Simulation summary

amorphous-phase La2O3, reaction La-O + H2 → La-H + H-O of one molecule with one La-O bond, at one 2.44 Å bond picked for a low transition state, with the attacked La bonded to 6 O, and the leaving O to 4 La at angles of 90°, 119° and 137° to the bond, with the molecule beside it, before it reacts | r2SCAN+rVV10 (remark: a learned potential made the glass) | separation between the La under attack and the departing O: 2.48 Å | La···H separation of the attacked centre and the guest molecule's attacking atom: 2.67 Å | distance between the molecule's attacking and transferred hydrogen atoms: 0.77 Å | distance between the leaving-group oxygen and the transferring hydrogen: 2.20 Å